DFT results

Within r²SCAN+rVV10, MnSrTeO6 (space group P312) is found to have a largest spin moment on one atom of 2.629 μB.

Cu2CeLa3O8 (space group Amm2) was studied in HSE06 hybrid DFT, where its largest spin moment on one atom equals 0.042 μB.

Within optB86b-vdW, Mn4Sr2Si3Ge (space group Amm2) (remark: doubtful: the result may owe much to the strain of another method's geometry) is found to have a largest spin moment on one atom of 3.056 μB.

IrRuCa2O6 (space group C2/m) was studied in M06-SX (remark: doubtful), where its largest spin moment on one atom equals 1.629 μB.

Within r2SCAN meta-GGA, BaNi4O8 (space group R-3m) is found to have a largest spin moment on one atom of 1.649 μB.

Within DFT (PBEsol), VCsF3 (space group Pm-3m) is found to have a largest spin moment on one atom of 2.366 μB.

Within HSE06+D3(BJ), a two-dimensional crystal of VZrHfS6 (space group R3) (number of layers: 2) is found to have a largest spin moment on one atom of 1.044 μB.

Within r2SCAN meta-GGA, cubic perovskite potassium nickel trifluoride is found to have a largest spin moment on one atom of 1.702 μB. When it is measured, the ordered moment is 2.2 μB (perovskite, for Ni).

A two-dimensional crystal of VSb3Se8 (space group R-3m) (number of layers: 2) was studied in DFT-LDA, where its largest spin moment on one atom equals 0.911 μB.

CrK3H6 (space group Fm-3m) was studied in HSE06 hybrid DFT, where its largest spin moment on one atom equals 2.394 μB.

the (110) VTiO4 surface (space group Pmma) (6.6 Å thick) was studied in HSE06 hybrid DFT, where its largest spin moment on one atom equals 1.489 μB.

MnBa2O4 (space group I4/mmm) was studied in HSE03 (remark: not the ground state), where its largest spin moment on one atom equals 2.769 μB.